Ni-In-Bi compound Ni2InBi (Pmn2_1) / PET-OMAD-S (machine-learned potential) / volume: 17.0 Å³ per atom
lithium titanium vanadium fluoride Li6Ti2VF18 (P-3) / PBE+U / magnetic moment: 0.04 μB per atom
BaHfO6SrTi (Pmmm), -1% (100) biaxial strain / r2SCAN / energy relative to the unstrained cell: 3.319 meV/atom / mean in-plane stress, positive in tension: -4.092 GPa
iridium platinum silicide IrPt3Si4 (Pm), under biaxial strain of +2.4% in the (010) plane, other dimensions fixed / r2SCAN / density of states within about 0.2 eV of the Fermi level: 0.239 states/eV per atom / energy relative to the unstrained cell: 23.22 meV/atom / mean in-plane stress, positive in tension: 9.801 GPa